Simulation summary

formula & case & theory & remark & ⁷¹Ga C_Q [MHz] \\
\hline
non-crystalline InGaZnO4 & Ga atom (bonded to 4 O; 3.90 Å from the defect) at interstitial H (charge -1; as a hydroxyl; nearest metals Zn at 2.6 Å, Zn at 2.7 Å, In at 2.7 Å, In at 2.9 Å and Zn at 3.4 Å) & HSE06 on r2SCAN geometries & such values missed their lab check; a learned potential made the glass; it may ionize in a larger cell; metals trap two of the electrons, and in HSE06 such forms are almost never as stable as charge +1 & -12.9 \\